1. Ta₂WMo₆ (C2/m, no. 12), +2% [001] uniaxial strain: DFT-PBEsol volume 15.9 Å³/atom
2. In₂B₂Sb₃As (P3m1, no. 156): rev-vdW-DF2 volume 24.7 Å³/atom
3. Hf₄ZrCo₅ (P4/mmm, no. 123): MS-B86bl (remark: doubtful) density of states within about 0.2 eV of the Fermi level 0.522 states/eV per atom, spin polarisation near the Fermi level 61.33 %
4. Ga₄Al₃Sb₂As₅ (R3m, no. 160): DFT-PBEsol formation energy -0.26 eV/atom
5. C₃₀H₃₂N₂O₂ (P1̄, no. 2), at a pressure of 4 GPa: HSE06+D3(BJ) (remark: doubtful: the cell isn't fully relaxed; without LO-TO splitting) highest zone-center phonon frequency 3248 cm-1
6. Sc2Se3 (Fddd), +2% biaxial strain in the (001) plane, other dimensions held: HSEsol calculated band gap 1.48 eV; vs observed: unstrained Sc2Se3 (Fddd): band gap = 2.13 eV
7. Ru₂NiSnSi₂ (P4/mmm, no. 123), with the lattice vectors of Ru₂NiGeSi₂: DFT-HSE06 (remark: doubtful: a control may not isolate what it is meant to, or may not be quite as described) elastic constant C44 89.75 GPa
8. Fe2Rh5Pt (I4/mmm), +3% biaxial strain in the (001) plane: DFT-r2SCAN strain normal to the (001) plane -3.356 %
9. Cr2TaZrC4 (P2/m): DFT-r2SCAN (remark: not the ground state) bulk modulus 249 GPa
10. Mo₂WVSe₅Te₃ (Pm, no. 6), at a pressure of 6 GPa: r2SCAN+D3(BJ) volume 20.1 Å³/atom
11. LiBa₄Bi₃O₁₂ (Im3̄m, no. 229), -2% [111] uniaxial strain: MS0 calculated smallest direct gap 1.162 eV
12. Sr₂CdSb₂ (Cmc2₁, no. 36): DFT-HSE06 calculated smallest direct gap 1.260 eV